compound  method  remark  result
H diffusion along the Σ5 (001) twist GB in fcc Rh  PBEsol  the same calculation in r2SCAN missed its lab check  sum of migration energy along [310] and any defect formation energy 0.28 eV; sum of migration energy along [1̄30] and any defect formation energy 0.28 eV; change in diffusion activation energy from bulk to boundary (direction of lowest activation energy) -0.21 eV; activation energy in the easiest direction minus the bulk value, plus the segregation energy -0.43 eV
Re grain-boundary diffusion in bcc Mo, Σ9 (114)/[11̄0] symmetric tilt boundary  r²SCAN  this method missed its lab check  sum of migration energy along [11̄0] and any defect formation energy 2.65 eV; sum of migration energy along [221̄] and any defect formation energy 2.84 eV; change in diffusion activation energy from bulk to boundary (direction of lowest activation energy) -1.92 eV; activation energy in the easiest direction minus the bulk value, plus the segregation energy -2.47 eV
P diffusion along the (21-31) twin boundary in hcp Ru  r²SCAN  this method missed its lab check  sum of migration energy along [1̄21̄3̄] and any defect formation energy 1.45 eV; activation energy including any defect formation (in the plane, perpendicular to [-12-1-3]) 2.19 eV